DFT results

| formula | system | functional | remark | result |
|---|---|---|---|---|
| Ag-for-Mo substitution in a freestanding 2H-phase MoTe2 monolayer | - | HSE | the spin is unsure; may be a broken-symmetry spin state; such sites, shapes and spins missed their lab check | net spin moment (charge -1) 4 μB; net spin moment (charge -2) 3 μB |
| substitutional C on an O site with added H near the amorphous HfO2/amorphous InGa3Zn2O8 interface | 0.1 Å into the a-HfO2 from interface 1 | HSE | one site in one model; its depth differs with its charge | net spin moment (charge state +1) 0.00 μB |
| an O vacancy near the interface of amorphous HfO2 on monolayer WSe2 | 5.2 Å into the amorphous HfO2 from interface 1, at a site bonded to 4 Hf | HSE06+D3(BJ) | one site in one model | net spin moment (charge state +1) 1 μB; shortest distance across the vacancy, Hf-Hf (charge state +1) 3.35 Å; largest Hirshfeld spin of one atom, on Hf (charge state +1) 0.26 μB |
| ordinary Si-Si bond with 2 additional hydrogen atoms close to the interface between SiO2 and Si0.5Ge0.5(001) coherently strained to Si | Si0.5Ge0.5 side of interface 1, d = 1.6 Å | HSE | one site in one model; the passivant doesn't stay bonded at the defect; the defect moves or rebonds away from this site; its rebonding leaves an atom further out short of a bond; its depth differs with its charge | net spin moment (charge state +1) 1 μB; largest Hirshfeld spin of one atom, on Si (charge state +1) 0.50 μB |
| interstitial H near the interface of SiO2 on Ge(001) | 5.6 Å into the amorphous SiO2 from interface 2, bonded to 1 O at charge +1, bonded to 1 Si at charge -1 | HSE | one site in one model; its depth differs with its charge | net spin moment (charge state +1) 0.00 μB; length of the H atom's shortest bond, to O (charge state +1) 1.006 Å; intrinsic atomic orbital (IAO) charge of the H atom (charge state +1) 0.42 e |
| H interstitial close to the Si(001)/HfO2 interface | 0.1 Å into the amorphous HfO2 from interface 2, the lower (001) face of Si against HfO2, bonded to 2 Si at charge +1, bonded to 1 Si at charge -1 | HSE | one site in one model; its rebonding leaves an atom further out short of a bond | net spin moment (charge state 0) 1 μB; length of the H atom's shortest bond, to Si (charge state 0) 1.494 Å; intrinsic atomic orbital (IAO) charge of the H atom (charge state 0) -0.09 e; largest Hirshfeld spin of one atom, on Si (charge state 0) 0.43 μB |
| regular Si atom (as a self-trapping site) near the interface of SiO2 on Si3N4 | layer: amorphous SiO2, distance from interface 2: 0.8 Å, bonded atoms: 1 N + 3 O | HSE | one site in one model | net spin moment (charge state 0) 0.00 μB |
| Au_ad on free-standing ML 2H-WSe2 at 4% tensile biaxial strain | - | HSE | such sites, shapes and spins missed their lab check | net spin moment (charge +1) 0.0 μB; distance from the Au atom to its nearest neighbour, Se (charge +1) 2.38 Å; height of the Au atom above the sheet's outer atomic plane (charge +1) 2.26 Å; Bader charge of the Au atom (charge +1) 0.19 e; net spin moment (charge 0) 1 μB; distance from the Au atom to its nearest neighbour, Se (charge 0) 2.56 Å |
| an O vacancy near the interface of amorphous La2O3 on amorphous SiO2 | 3.3 Å into the amorphous SiO2 from interface 1, at a site bonded to 2 Si | HSE | one site in one model | net spin moment (charge state 0) 0.00 μB; shortest distance across the vacancy, Si-Si (charge state 0) 2.55 Å |
| one B atom on freestanding h-BN monolayer with a 6-atom vacancy cluster (one hexagon) | at the landing position | HSE06-D3(BJ) on r2SCAN+rVV10 geometries | - | net spin moment 1 μB; calculated gap between the filled and empty levels at Γ (in a periodic sheet of 66 atoms) 2.32 eV |
| interstitial O near the interface of Al2O3 on cation-terminated In0.5Ga0.5As(001) | 9.0 Å into the In0.5Ga0.5As from interface 2, the lower cation-terminated (001) face of In0.5Ga0.5As against Al2O3, bonded to 1 As + 1 Ga at charge 0, bonded to 2 Ga + 2 In at charge -2 | HSE | one site in one model | net spin moment (charge state 0) 0.00 μB; length of the O atom's shortest bond, to As (charge state 0) 1.756 Å; intrinsic atomic orbital (IAO) charge of the O atom (charge state 0) -0.82 e |
| one S atom on free-standing monolayer h-BN, 21.8° tilt grain boundary (pentagons and heptagons, B–B bonds) | penetration transition state, optimized defect has two distinct faces, one denoted upper | r2SCAN+rVV10 | bonds of the sheet break open | net spin moment 0.00 μB |